With rev-vdW-DF2, we obtain for an isolated sheet of Ta2BSe2 in No. 166 (3 monolayers) a work function of 5.32 eV.
Calculations on a neutral palladium monovacancy (site 3 of 3) in Pd5Sn intermetallic in No. 65 (supercell of 36 atoms) with DFT (r2SCAN) yield a mean outward shift of the defect site's first shell of neighbours of -0.041 Å and a largest shift of a host atom of 0.177 Å.
Calculations on a sheet of Ta3Mo3S5NSe6 (close pair) with r2SCAN+SOC (remark: doubtful: the cells may differ in a second way, such as a distortion that only some of them made, so their differences needn't come from the stated change) yield a density of states within about 0.4 eV of the Fermi level of 0.369 states/eV per atom.
Calculations on Nb8Sn in I4/mmm with hybrid DFT (HSE06) (remark: doubtful: it includes the strain energy of another functional's geometry) yield an energy of formation of -0.07 eV/atom.
Calculations on the (11-20) surface of hcp Au in P63/mmc (5.7 Å film) with HSE03 yield a work function of 4.97 eV. In the lab, Au (Fm-3m) shows a work function of 5.1 eV (approximate).
With hybrid DFT (HSE06), we obtain for a substitutional gallium impurity at the tantalum site in alpha-Ta2C in No. 164 (substituted fraction x = 1/18) a density of states within about 0.4 eV of the Fermi level of 0.195 states/eV per atom.
With hybrid DFT (HSE06), we obtain for Te substituting for Se in Zr5Pb3Se in P63/mcm (1 in 4) a substitution energy of 1.67 eV.
Calculations on a substitutional vanadium impurity at the gallium site in alpha-Ga2O3 in No. 167 (substituted fraction x = 1/16) with DFT (r2SCAN) yield a lattice constant a of 4.991 Å, a lattice constant c of 13.46 Å, a mean distance from the doped site to its 6 nearest neighbours of 2.018 Å and a change in volume per atom of 0.406 %.